## (10-10) LaCl₃, reaction La* + 3 Cl* + H2O(g) → La vacancy + LaCl2(OH)(g) + HCl(g) at a top La atom (originally bonded to 8 Cl), 1.96 nm² supercell
rev-vdW-DF2//r2SCAN+rVV10 results
remark: r2SCAN+rVV10 missed its lab check on which materials etch
overall reaction energy per atom removed: 4.97 eV

## HZO (Pc), hydrogen–fluorine complex (Hᵢ–F_O), on the O sublattice with 1 Hf and 2 Zr neighbours, average bond length 2.11 Å, total magnetization 1 μB for q = +1 and 0 μB for q = 0, in a metastable structure at q = +1
HISS results
remark: one charge is never the lowest (negative U); the host also self-traps holes; such values missed their lab check
vertical emission energy if radiative (hole capture at charge 0): 0.72 eV
vertical photoionization energy (hole release from charge +1): 4.61 eV

## tetragonal germanium oxide, aluminum–aluminum complex (Al_Ge–Al_Ge), charge 0, spin 1, about Cs symmetry, nucleus: Al with 6 O at 1.82 to 1.98 Å, part of the defect, 1.98 Å from the atom with the most spin
DD-PBE0 on HSE06 geometries results
remark: the isotropic part lacks core polarization
isotropic ²⁷Al hyperfine coupling a: -14.3 MHz
axial ²⁷Al hyperfine coupling b (A∥ = a + 2b): -0.49 MHz

## C₂H₆/ScSi(010) (Sc/Si-terminated, axis convention c < a < b)
rev-vdW-DF2 results
remark: this method missed its lab check on binding energies
harmonic free energy of adsorption at 10 Pa (200 °C): 0.65 eV
harmonic free energy of adsorption at 10 Pa (300 °C): 0.84 eV
harmonic free energy of adsorption at 10 Pa (400 °C): 1.04 eV

## bond-breaking step HCOOH* → COOH* + hydrogen adatom on molybdenum (321) with a preadsorbed CH₂CHCH₂ density of 2.7 nm⁻², supercell area of 1.11 nm²
r2SCAN+rVV10//rev-vdW-DF2 results
remark: the same calculation in rev-vdW-DF2 missed its lab check on clean surfaces' barriers; the barrier may be too high, as the path starts above the reactants' lowest state
activation barrier from the adsorbed reactant: 0.64 eV
reverse activation barrier from the separately adsorbed products: 1.21 eV
energy of the transition state less that on the clean surface, both relative to the gas: 0.52 eV

## an extra Bi atom in amorphous Ru80P20, relaxed from the largest voids, mean over sites
RPBE on r2SCAN geometries results
remark: not checked against measurements; a learned potential made the glass
solution energy (against bulk Bi): 2.17 eV

## polar o-ZrO₂ co-doped on the cation sublattice with Mg (6.25%) and Nb (12.5%), fully relaxed Zr₂₆Nb₄Mg₂O₆₄ supercell, one special quasi-random structure
LDA results
remark: not checked against measurements
lattice constant a: 5.194 Å
lattice constant b: 4.984 Å
lattice constant c: 5.009 Å

## Si dangling bond (backed by two Si and one O) with added O near the interface of SiO2 on Si0.75Ge0.25(001) strained to Si, 0.8 Å from interface 2 on the Si₀.₇₅Ge₀.₂₅ side
HSE06 results
remark: one site in one model; the passivant also bonds to other atoms
net spin moment (charge state +1): 0.00 μB
length of the O atom's shortest bond, to Si (charge state +1): 1.659 Å
intrinsic atomic orbital (IAO) charge of the O atom (charge state +1): -0.89 e

## vapor-phase reaction CpNi(allyl) + SiCl₄ ⟶ CpNiCl + SiCl₃CH₂CHCH₂
transition-state theory with Eckart tunneling on ωB97M-V//ωB97X-D3(BJ) results
remark: not checked against measurements; needs a change of spin, so may be far slower; another path, which needs no crossing of spins, may set the rate
log10 of the rate constant in cm³ molecule⁻¹ s⁻¹ (100 °C, triplet path, high-pressure limit): -30.3
log10 of the rate constant in cm³ molecule⁻¹ s⁻¹ (200 °C, triplet path, high-pressure limit): -26.9
log10 of the rate constant in cm³ molecule⁻¹ s⁻¹ (300 °C, triplet path, high-pressure limit): -24.7
log10 of the rate constant in cm³ molecule⁻¹ s⁻¹ (400 °C, triplet path, high-pressure limit): -23.1

## one N atom on a free-standing graphene sheet with a 21.8° pentagon–heptagon tilt boundary, translocation transition state
r2SCAN+rVV10 results
remark: bonds of the sheet break open
net spin moment: 1 μB

## orthorhombic (Pca2_1) Hf₀.₅Zr₀.₅O₂(001) ferroelectric capacitor with Mo(110) electrodes at zero bias, 8 cation planes thick, ordered alloy, bcc Mo strained to fit the film, abrupt single-domain model, polarization counted from cubic fluorite, with Nb in place of the metal of the electrode's first plane at its top interface, at the bottom electrode
LDA on r2SCAN+rVV10 geometries results
remark: the same calculation in r2SCAN+rVV10 missed its lab check; includes any change in the interface's bonding
change in the electron barrier on polarization switching (pointing away from the electrode minus toward it): -0.08 eV

## polar orthorhombic Hf₀.₅Zr₀.₅O₂ (space group 29) with cation-site Sr at 3.12% and compensating O vacancies on 1.56% of the O sublattice, in-plane lattice fixed to the polar phase's (001) plane at +2% biaxial strain, most stable orientation of this phase, one Zr₁₆Hf₁₅SrO₆₃ special quasirandom structure
r2SCAN+rVV10 results
volume per cation site: 34.47 Å³
mean in-plane stress (positive if tensile): 5.6 GPa

## solid Cr(C11H14)(CO)3 (C11H14 has SMILES CC1Cc2ccccc2C1C), molecular crystal, space group P212121, 4 formula units per primitive cell
r2SCAN-D4//rev-vdW-DF2 results
remark: the same calculation in rev-vdW-DF2 missed its lab check on differences between like compounds; melting and decomposition are ignored; this method overstates metal-organics' vapor pressures, on average over tenfold
log10 of the vapor pressure in Pa (25 °C): -1.0
log10 of the vapor pressure in Pa (50 °C): 0.4
log10 of the vapor pressure in Pa (100 °C): 2.6
log10 of the vapor pressure in Pa (150 °C): 4.2
sublimation temperature at a vapor pressure of 1 Torr: 362 K

## diamond cubic silicon, carbon–antimony complex (Cᵢ–Sb_Si), net magnetization 0 μB (q = +1), 1 μB (q = 0)
HISS results
remark: such barriers missed their lab check, and real ones can be far lower
Marcus capture barrier (hole capture at charge 0): 0.84 eV

## reaction Ru(CH3)Cp(CO)2* → Ru(CH3)(CO)2* + (Cp)* on Ru(0001) precovered with 6.3 CH3 per nm², supercell area of 1.59 nm²
RPBE//rev-vdW-DF2 results
remark: the layer rearranges into a higher form than its reference, and a lower one may exist; the search may have missed a lower arrangement of the layer; a lower path may have been missed; only an estimate, as no saddle converged; the reactant is unbound in this method, so this means little
activation barrier from the adsorbed reactant: 1.87 eV

## single Nb-for-Ni substitution in the outermost atomic layer of the Ni-terminated (100) facet of δ-Ni₂Si, lattice parameters b < a < c
BEEF-vdW on rescaled rev-vdW-DF2 geometries results
remark: the same calculation in rev-vdW-DF2 missed its lab check on pure metals
segregation energy (from the like site 4.4 Å deep, negative if this site is favored): 0.28 eV

## tantalum diboride (P6/mmm), lithium substitutional on tantalum (Li_Ta)
PBEsol on r2SCAN geometries results
remark: not checked against measurements
solution energy (against bulk Li and bulk Ta): -0.32 eV

## monoclinic zirconium oxide (P2₁/c), barium substitutional on zirconium (Ba_Zr), net magnetization 1 μB (q = +1), 0 μB (q = 0)
DD-r2SCAN results
remark: the same atoms are lower as another defect; the host also self-traps holes; from an extrapolated curve; such barriers missed their lab check, and real ones can be far lower
classical capture barrier from the configuration-coordinate curves (hole capture at charge 0): 0.00 eV
Marcus capture barrier (hole capture at charge 0): 0.01 eV

## OsAl (Pm-3m), free-standing 0.45 nm thick (100) film, 3 atomic layers, both faces Al-terminated
RPBE on rescaled r2SCAN geometries results
remark: this method missed its lab check on elements' work functions; the relaxation wasn't fully converged
work function: 3.63 eV

## Si dangling bond (backed by two C and one O) with added H near the interface of SiO2 on 3C-SiC(001), 0.7 Å into the 3C-SiC from interface 1
r2SCAN results
remark: one site in one model; a lower structure may be missing; the same calculation in HSE06 missed its lab check
binding energy (positive if bound) relative to interstitial H 3.5 Å into the 3C-SiC (Fermi level at the VBM of 3C-SiC): 1.39 eV
binding energy (positive if bound) relative to interstitial H 3.5 Å into the 3C-SiC (Fermi level at mid-gap of 3C-SiC): 3.11 eV
binding energy (positive if bound) relative to interstitial H 3.5 Å into the 3C-SiC (Fermi level at the CBM of 3C-SiC): 3.40 eV

## amorphous indium gallium oxide with an atomic In:Ga ratio of 1:2, O atom (bonded to 2 In and 1 Ga at 1.83 to 2.20 Å), quenched sample no. 3, free of defects
LAK on r2SCAN geometries results
remark: such values missed their lab check; a learned potential made the glass
quadrupole coupling C_Q of ¹⁷O: 4.82 MHz

## F-43m BAs with [Si_As] = 2.3×10²¹ cm⁻³ (6.25% of As sites), without spin-orbit coupling, periodic arrangement of neutral dopant atoms, undoped bulk r2SCAN cell dimensions
r2SCAN results
remark: not checked against measurements
Fermi level below the valence band edge (undoped host with as many holes in jellium): 0.593 eV

## α-cristobalite SiO2(101) with 4.9 single silanols per nm², band of the O-H stretch of weakly hydrogen-bonded OH bonded to Hf and Si (one mode per cell) at the reacting site after the step Ge-O-H* + Hf(NMe2)4 → Ge-O-Hf(NMe2)3* + HNMe2 (earlier: GeCl4 binds at O-H and loses Cl as HCl, then H2O replaces the grafted group's Cl with OH, releasing HCl (three times)), 1.6 nm² cell
r2SCAN+rVV10 results
remark: such values missed their lab check in r2SCAN+rVV10; the product may have lower forms; rough for a hydrogen-bonded group
anharmonic wavenumber (Morse estimate): 3463 cm-1

## polar o-ZrO₂ co-doped on the cation sublattice with La (6.25%) and Nb (6.25%), (001) film, 0% biaxial strain, Zr₂₈La₂Nb₂O₆₄ SQS cell, homogeneous polarization switching via the tetragonal phase
r2SCAN+rVV10 results
volume per cation site (at the transition state): 34.58 Å³
calculated band gap (at the transition state): 3.75 eV